Calculated properties

surface of dried amorphous SiO2, with exposed Si atoms under strain and 1.4 free OH per square nanometre, Zr atom (bonded to 4 N, and to O of the surface) of intact adsorbed Zr(NMe2)4, coverage 0.69 per nm²
functional: r²SCAN ΔSCF on r²SCAN+rVV10 geometries
remark: its lab check passed, but had no case like this; one small patch, and a learned potential made the glass; the surface is metastable, as it has a lower form; its calibration, in a metal, may not carry over; less sure for a transition metal in a compound
Zr 3d5/2 binding energy (referenced to the vacuum level of the adsorbate-free surface, calibrated to one measured line): 187.18 eV

hydroxylated monoclinic ZrO2 (-111) facet with 4.5 μ-OH groups per nm², surface Zr atom (bonded to 8 O; 1.9 Å below the adsorbate-free surface's top heavy atom) beside intact adsorbed CF3COOH, coverage 0.75 per nm²
functional: HSE06 ΔSCF on r²SCAN+rVV10 geometries
remark: its lab check passed, but had no case like this; its calibration, in a metal, may not carry over; at best metastable, as a reacted form is lower; a bond of the surface opens; less sure for a transition metal in a compound
Zr 3d5/2 binding energy (referenced to the vacuum level of the adsorbate-free surface, calibrated to one measured line): 186.32 eV